| Compound | Space group | System | Functional | Remark | Result |
|---|---|---|---|---|---|
| TiOsCoGa | F-43m | - | AM05 | - | lowest optical phonon at the zone centre (negative if imaginary) 214.1 cm⁻¹ |
| Sc$_{2}$InAl$_{3}$As$_{6}$ | Pm | - | PET-OMat-S (machine-learned potential) | - | shear modulus (Hill average) 34.79 GPa; Young's modulus (Hill average) 90.25 GPa; Poisson's ratio (Hill average) 0.297; longitudinal speed of sound in a polycrystal 4.907 km/s; transverse speed of sound in a polycrystal 2.637 km/s; elastic Debye temperature 321.1 K |
| Rh$_{4}$Sn$_{3}$Pb$_{5}$ | P$\bar{4}$3m | uniaxial [110] strain of +1.2% | SevenNet-l3i5 (machine-learned potential) | - | volume 24.1 Å³/atom |
| Mo$_{3}$S$_{3}$Se$_{2}$Te | Cm | +1.5% (001) biaxial strain, out-of-plane dimension fixed | rVV10 | without LO-TO splitting | highest zone-center phonon frequency 391 cm-1 |
| Mo4C2SiGe | P-6m2 | - | HSE06 | - | volume 12.8 Å³/atom |
| TeSe$_{3}$ | R$\bar{3}$c | - | PBEsol | doubtful | density of states within about 0.2 eV of the Fermi level 0.519 states/eV per atom |
| Ti8ZnCd | Cmmm | - | PET-MAD-S 1.6 (machine-learned potential) | - | bulk modulus 98 GPa |
| RbYIn2Br6 | R3 | - | PBEsol | - | density 3.846 g/cm³; mean distance to the nearest neighbour 2.919 Å; lattice constant a 8.027 Å; lattice constant c 20.50 Å; mean distance from the Br site to its first shell of neighbours 2.786 Å |
| Mo$_{2}$Ni$_{4}$Al$_{3}$Ga$_{3}$ | I4/mmm | - | BEEF-vdW | - | volume 13.3 Å³/atom |
| La2Co2PbSi | P4mm | - | r2SCAN | - | volume 23.1 Å³/atom |
| BaCoNiSb$_{2}$ | I$\bar{4}$m2 | - | r2SCAN | - | density 7.032 g/cm³; mean distance to the nearest neighbour 2.746 Å; lattice constant a 4.415 Å; lattice constant c 12.08 Å; mean distance from the Sb site to its 4 nearest neighbours 2.535 Å |
| ordered ZnSe$_{0.5}$Te$_{0.5}$ | P3m1 | - | GAM | - | lowest optical phonon at the zone centre (negative if imaginary) 33.46 cm⁻¹ |